DFT results

[transition-state theory on ωB97M-V//r²SCAN+rVV10] amorphous Al2O3 with 7.2 OH/nm², bis(tert-butylimido)bis(dimethylamido)molybdenum adsorbed, 2.22 nm² periodic slab model (remark: not checked against measurements; includes a surface proton's move; one patch of a glass that a learned potential made; the slab has a lower form): Arrhenius activation energy of molecular desorption (250 °C) = 1.72 eV, log10 of the rate constant of molecular desorption in s⁻¹ (150 °C) = 4.1, log10 of the rate constant of molecular desorption in s⁻¹ (250 °C) = 8.0, log10 of the rate constant of molecular desorption in s⁻¹ (350 °C) = 10.7, log10 of the rate constant of molecular desorption in s⁻¹ (450 °C) = 12.6
[RPBE ΔSCF on r²SCAN+rVV10 geometries] clean NiSi(010) (Pnma setting, b the shortest axis), C atom (bonded to H and 2 C, and to Ni of the surface) of intact adsorbed thiophene, areal coverage of 0.89 per square nanometer (remark: its lab check passed, but had no case like this; the thin slab distorts; the surface is metastable, as it has a lower form): core-level C 1s binding energy (from the Fermi level, calibrated to one measured line) = 284.60 eV
[rev-vdW-DF2] HCO(ads) → CH(ads) + O(ads) on the Ir(111) surface: C-O distance in the transition state (breaking bond) = 1.88 Å, magnitude of the transition state's imaginary frequency (rigid slab) = 525 cm-1, net Bader charge on the adsorbate in the transition state = -0.77 e, zero-point correction to the forward barrier = -0.07 eV
[DFT-r2SCAN] (21-32)-twin boundary in A3-structured Ti (remark: not checked against measurements): work of cleaving the perfect crystal on the boundary's planes = 4.21 J/m²